Calculated properties

| Crystal | Symmetry | System | Functional | Remark | ²⁰⁹Bi isotropic hyperfine parameter a [MHz] | Anisotropic ²⁰⁹Bi hyperfine constant b (A∥ = a + 2b) [MHz] |
|---|---|---|---|---|---|---|
| rutile SnO2 | P42/mnm | Bi on Sn's site, charge 0, spin 1/2, about D2h symmetry, nucleus: Bi with 6 O at 2.16 to 2.18 Å, part of the defect and with the most spin | DFT-HSE06 | the isotropic part lacks core polarization | 30026 | -7.65 |
| anatase TiO2 | I41/amd | Bi on Ti's site, charge 0, spin 1/2, about D2d symmetry, nucleus: Bi with 6 O at 2.11 to 2.18 Å, part of the defect and with the most spin | r2SCAN on HSE06 geometries | this charge is never the stable one; the isotropic part lacks core polarization | 27429 | -5.75 |